DFT results

| Compound | Symmetry | Case | Theory | Result |
|---|---|---|---|---|
| Rb2SiH6 | Fm-3m | (111)-plane biaxial strain: -3% | r2SCAN0 | calculated band gap E_g 4.22 eV |
| Ti5Pt3Ni2Ge5 | C2 | at 10 GPa | SOGGA | average volume per atom 15.3 Å³ per atom |
| NaCaIrH6 | P4/nmm | (001)-plane biaxial strain: +1.6% | CHGNet 0.3.0 (machine-learned potential) | average volume per atom 11.0 Å³ per atom |
| RbLiCuAs | P21/m | +3% biaxial strain parallel to (001), zero out-of-plane strain | SevenNet-l3i5 (machine-learned potential) | elastic strain energy 7.189 meV per atom; ⟨σ_∥⟩ (tension positive) 1.378 GPa |